Calculations on ScNbPd2Sn2 [Pmn21] (at 300 K) with r2SCAN meta-GGA yield a lattice contribution to the thermal conductivity of 10 W/m·K, an isotope-pure lattice thermal conductivity (LTC) of 11 W/m·K, a polycrystalline lattice thermal conductivity (100 nm grain size) of 5.3 W/m·K, a thermal diffusivity due to phonons of 5.5 mm²/s, a ρc_v of 1.90 MJ/(m³ K) and a heat-capacity-weighted anharmonic linewidth-to-frequency ratio in percent of 0.53.
With r2SCAN meta-GGA, we obtain for Mg₂Al₃CrS₈ [R-3m] (T/K = 600) an a-axis lattice thermal conductivity of 5.5 W/m·K, a lattice contribution to the b-axis thermal conductivity of 5.5 W/m·K and a phonon thermal conductivity parallel to c of 6.5 W/m·K.
Calculations on MoF₃ [R-3c] (T/K = 300) with r2SCAN+U yield a lattice contribution to the thermal conductivity of 9.2 W/m·K, an isotope-pure lattice thermal conductivity (LTC) of 9.3 W/m·K, a polycrystalline lattice thermal conductivity (100 nm grain size) of 6.9 W/m·K, a thermal diffusivity due to phonons of 3.8 mm²/s, a ρc_v of 2.43 MJ/(m³ K) and a heat-capacity-weighted anharmonic linewidth-to-frequency ratio in percent of 2.4.
Calculations on scheelite-type CaMoO₄ (T/K = 600) with r2SCAN meta-GGA yield an a-axis lattice thermal conductivity of 2.1 W/m·K, a lattice contribution to the b-axis thermal conductivity of 2.1 W/m·K and a phonon thermal conductivity parallel to c of 2.0 W/m·K.
With r2SCAN+U, we obtain for VO₂ [C2/m] (T/K = 600) an a-axis lattice thermal conductivity of 6.8 W/m·K, a lattice contribution to the b-axis thermal conductivity of 10 W/m·K and a phonon thermal conductivity parallel to c of 11 W/m·K.
With r2SCAN+rVV10, we obtain for Ca4P2Te [I-42d] (at 300 K) an a-axis lattice thermal conductivity of 1.8 W/m·K, a lattice contribution to the b-axis thermal conductivity of 1.8 W/m·K and a phonon thermal conductivity parallel to c of 2.2 W/m·K.
Calculations on HfRuIrGa [F-43m] (T/K = 600) with r2SCAN meta-GGA yield a lattice contribution to the thermal conductivity of 6.6 W/m·K, an isotope-pure lattice thermal conductivity (LTC) of 6.7 W/m·K, a polycrystalline lattice thermal conductivity (100 nm grain size) of 5.3 W/m·K, a thermal diffusivity due to phonons of 2.5 mm²/s, a ρc_v of 2.67 MJ/(m³ K) and a heat-capacity-weighted anharmonic linewidth-to-frequency ratio in percent of 0.91.
With r2SCAN meta-GGA, we obtain for Sr2CrPaS6 [P21/c] (at 300 K) a lattice contribution to the thermal conductivity of 2.4 W/m·K, an isotope-pure lattice thermal conductivity (LTC) of 2.4 W/m·K, a polycrystalline lattice thermal conductivity (100 nm grain size) of 1.6 W/m·K, a thermal diffusivity due to phonons of 1.5 mm²/s, a ρc_v of 1.64 MJ/(m³ K) and a heat-capacity-weighted anharmonic linewidth-to-frequency ratio in percent of 2.2.
Calculations on SrMgAsF [P4/nmm] (at 300 K) with r2SCAN meta-GGA yield a lattice contribution to the thermal conductivity of 5.4 W/m·K, an isotope-pure lattice thermal conductivity (LTC) of 5.5 W/m·K, a polycrystalline lattice thermal conductivity (100 nm grain size) of 3.9 W/m·K, a thermal diffusivity due to phonons of 2.9 mm²/s, a ρc_v of 1.84 MJ/(m³ K) and a heat-capacity-weighted anharmonic linewidth-to-frequency ratio in percent of 1.7.
Calculations on GdLu₇O₁₂ [I2₁2₁2₁] (T/K = 300) with r2SCAN meta-GGA yield an a-axis lattice thermal conductivity of 12 W/m·K, a lattice contribution to the b-axis thermal conductivity of 12 W/m·K and a phonon thermal conductivity parallel to c of 12 W/m·K.
With r2SCAN+rVV10, we obtain for Ba₂GaSbS₅ [Pnma] (T/K = 300) a lattice contribution to the thermal conductivity of 1.5 W/m·K, an isotope-pure lattice thermal conductivity (LTC) of 1.5 W/m·K, a polycrystalline lattice thermal conductivity (100 nm grain size) of 1.0 W/m·K, a thermal diffusivity due to phonons of 1.0 mm²/s, a ρc_v of 1.44 MJ/(m³ K) and a heat-capacity-weighted anharmonic linewidth-to-frequency ratio in percent of 2.8.
With r2SCAN meta-GGA, we obtain for Ca3Pd4Ge4 [Immm] (at 300 K) (remark: metallic, and in good metals electrons carry most of the heat; the lattice part leaves out scattering by electrons, so may be too high) a lattice contribution to the thermal conductivity of 1.8 W/m·K, an isotope-pure lattice thermal conductivity (LTC) of 1.8 W/m·K, a polycrystalline lattice thermal conductivity (100 nm grain size) of 1.2 W/m·K, a thermal diffusivity due to phonons of 0.92 mm²/s, a ρc_v of 1.95 MJ/(m³ K) and a heat-capacity-weighted anharmonic linewidth-to-frequency ratio in percent of 3.0.
With r2SCAN meta-GGA, we obtain for Eu₂SiO₃Cl₂ [I4/m] (T/K = 300) a lattice contribution to the thermal conductivity of 0.77 W/m·K, an isotope-pure lattice thermal conductivity (LTC) of 0.77 W/m·K, a polycrystalline lattice thermal conductivity (100 nm grain size) of 0.67 W/m·K, a thermal diffusivity due to phonons of 0.43 mm²/s, a ρc_v of 1.81 MJ/(m³ K) and a heat-capacity-weighted anharmonic linewidth-to-frequency ratio in percent of 4.3.
With r2SCAN meta-GGA, we obtain for Sr₂Cu₃O₄Cl₂ [I4/mmm] (T/K = 300) an a-axis lattice thermal conductivity of 5.5 W/m·K, a lattice contribution to the b-axis thermal conductivity of 5.5 W/m·K and a phonon thermal conductivity parallel to c of 1.3 W/m·K.
Calculations on LiU₃O₈ [Amm2] (T/K = 600) with r2SCAN+U yield a lattice contribution to the thermal conductivity of 3.1 W/m·K, an isotope-pure lattice thermal conductivity (LTC) of 3.1 W/m·K, a polycrystalline lattice thermal conductivity (100 nm grain size) of 2.6 W/m·K, a thermal diffusivity due to phonons of 1.1 mm²/s, a ρc_v of 2.73 MJ/(m³ K) and a heat-capacity-weighted anharmonic linewidth-to-frequency ratio in percent of 7.6.
With r2SCAN meta-GGA, we obtain for CaGe₂NbO₇ [C2] (T/K = 300) a lattice contribution to the thermal conductivity of 1.9 W/m·K, an isotope-pure lattice thermal conductivity (LTC) of 1.9 W/m·K, a polycrystalline lattice thermal conductivity (100 nm grain size) of 1.7 W/m·K, a thermal diffusivity due to phonons of 0.80 mm²/s, a ρc_v of 2.35 MJ/(m³ K) and a heat-capacity-weighted anharmonic linewidth-to-frequency ratio in percent of 6.0.
With r2SCAN+U, we obtain for NiAlCrO₄ [P4₁] (T/K = 300) a lattice contribution to the thermal conductivity of 9.2 W/m·K, an isotope-pure lattice thermal conductivity (LTC) of 9.3 W/m·K, a polycrystalline lattice thermal conductivity (100 nm grain size) of 6.4 W/m·K, a thermal diffusivity due to phonons of 3.1 mm²/s, a ρc_v of 2.95 MJ/(m³ K) and a heat-capacity-weighted anharmonic linewidth-to-frequency ratio in percent of 0.96.
Calculations on SrCuScSe₃ [Cmcm] (T/K = 300) with r2SCAN meta-GGA yield a lattice contribution to the thermal conductivity of 2.1 W/m·K, an isotope-pure lattice thermal conductivity (LTC) of 2.1 W/m·K, a polycrystalline lattice thermal conductivity (100 nm grain size) of 1.6 W/m·K, a thermal diffusivity due to phonons of 1.2 mm²/s, a ρc_v of 1.75 MJ/(m³ K) and a heat-capacity-weighted anharmonic linewidth-to-frequency ratio in percent of 2.8.
With r2SCAN+rVV10, we obtain for Au₂InSbSe₄ [P1] (T/K = 300) an a-axis lattice thermal conductivity of 0.40 W/m·K, a lattice contribution to the b-axis thermal conductivity of 0.54 W/m·K and a phonon thermal conductivity parallel to c of 0.49 W/m·K.
Calculations on cubic Hf₃N₄ [I-43d] (T/K = 600) with r2SCAN meta-GGA yield a lattice contribution to the thermal conductivity of 3.6 W/m·K, an isotope-pure lattice thermal conductivity (LTC) of 3.8 W/m·K, a polycrystalline lattice thermal conductivity (100 nm grain size) of 3.3 W/m·K, a thermal diffusivity due to phonons of 1.0 mm²/s, a ρc_v of 3.55 MJ/(m³ K) and a heat-capacity-weighted anharmonic linewidth-to-frequency ratio in percent of 3.1.
With r2SCAN meta-GGA, we obtain for MgS [R3m] (at 600 K) an a-axis lattice thermal conductivity of 15 W/m·K, a lattice contribution to the b-axis thermal conductivity of 15 W/m·K and a phonon thermal conductivity parallel to c of 13 W/m·K.
With r2SCAN meta-GGA, we obtain for SrLu₂O₄ [Pnma] (T/K = 300) a lattice contribution to the thermal conductivity of 6.1 W/m·K, an isotope-pure lattice thermal conductivity (LTC) of 6.1 W/m·K, a polycrystalline lattice thermal conductivity (100 nm grain size) of 4.2 W/m·K, a thermal diffusivity due to phonons of 2.4 mm²/s, a ρc_v of 2.49 MJ/(m³ K) and a heat-capacity-weighted anharmonic linewidth-to-frequency ratio in percent of 2.2.
Calculations on beta-Li₃TaO₄ [C2/c] (T/K = 300) with r2SCAN meta-GGA yield a lattice contribution to the thermal conductivity of 3.0 W/m·K, an isotope-pure lattice thermal conductivity (LTC) of 3.0 W/m·K, a polycrystalline lattice thermal conductivity (100 nm grain size) of 2.3 W/m·K, a thermal diffusivity due to phonons of 0.88 mm²/s, a ρc_v of 3.35 MJ/(m³ K) and a heat-capacity-weighted anharmonic linewidth-to-frequency ratio in percent of 4.3.
Calculations on Cu2MgSiSe4 [Pmn21] (at 300 K) with r2SCAN meta-GGA yield an a-axis lattice thermal conductivity of 3.7 W/m·K, a lattice contribution to the b-axis thermal conductivity of 3.1 W/m·K and a phonon thermal conductivity parallel to c of 3.6 W/m·K.
Calculations on YbCuW2O8 [P2/c] (at 300 K) with r2SCAN meta-GGA yield a lattice contribution to the thermal conductivity of 1.7 W/m·K, an isotope-pure lattice thermal conductivity (LTC) of 1.7 W/m·K, a polycrystalline lattice thermal conductivity (100 nm grain size) of 1.5 W/m·K, a thermal diffusivity due to phonons of 0.67 mm²/s, a ρc_v of 2.60 MJ/(m³ K) and a heat-capacity-weighted anharmonic linewidth-to-frequency ratio in percent of 3.6.
Calculations on InAlSb₂ [R3m] (T/K = 600) with r2SCAN+rVV10 yield a lattice contribution to the thermal conductivity of 6.9 W/m·K, an isotope-pure lattice thermal conductivity (LTC) of 6.9 W/m·K, a polycrystalline lattice thermal conductivity (100 nm grain size) of 3.9 W/m·K, a thermal diffusivity due to phonons of 5.4 mm²/s, a ρc_v of 1.28 MJ/(m³ K) and a heat-capacity-weighted anharmonic linewidth-to-frequency ratio in percent of 1.3.
With r2SCAN+rVV10, we obtain for CrTeSe₄ [C2/m] (T/K = 300) an a-axis lattice thermal conductivity of 3.5 W/m·K, a lattice contribution to the b-axis thermal conductivity of 13 W/m·K and a phonon thermal conductivity parallel to c of 11 W/m·K.
Calculations on Cs₄Ga₂Se₅ [P-1] (T/K = 300) with r2SCAN+rVV10 yield a lattice contribution to the thermal conductivity of 0.37 W/m·K, an isotope-pure lattice thermal conductivity (LTC) of 0.37 W/m·K, a polycrystalline lattice thermal conductivity (100 nm grain size) of 0.33 W/m·K, a thermal diffusivity due to phonons of 0.33 mm²/s, a ρc_v of 1.13 MJ/(m³ K) and a heat-capacity-weighted anharmonic linewidth-to-frequency ratio in percent of 5.3.
With r2SCAN meta-GGA, we obtain for Na₂ZnPt₂O₆ [C2/m] (T/K = 600) an a-axis lattice thermal conductivity of 5.4 W/m·K, a lattice contribution to the b-axis thermal conductivity of 4.8 W/m·K and a phonon thermal conductivity parallel to c of 1.6 W/m·K.
With r2SCAN+U, we obtain for NiWO₄ [C2/m] (T/K = 600) an a-axis lattice thermal conductivity of 3.1 W/m·K, a lattice contribution to the b-axis thermal conductivity of 2.7 W/m·K and a phonon thermal conductivity parallel to c of 2.9 W/m·K.
With r2SCAN+rVV10, we obtain for Ba₄In₂Te₂Se₅ [P4/mbm] (T/K = 600) a lattice contribution to the thermal conductivity of 0.55 W/m·K, an isotope-pure lattice thermal conductivity (LTC) of 0.55 W/m·K, a polycrystalline lattice thermal conductivity (100 nm grain size) of 0.49 W/m·K, a thermal diffusivity due to phonons of 0.43 mm²/s, a ρc_v of 1.27 MJ/(m³ K) and a heat-capacity-weighted anharmonic linewidth-to-frequency ratio in percent of 4.8.
With r2SCAN+U, we obtain for MgCoGe2O6 [P-1] (at 300 K) an a-axis lattice thermal conductivity of 14 W/m·K, a lattice contribution to the b-axis thermal conductivity of 9.5 W/m·K and a phonon thermal conductivity parallel to c of 9.4 W/m·K.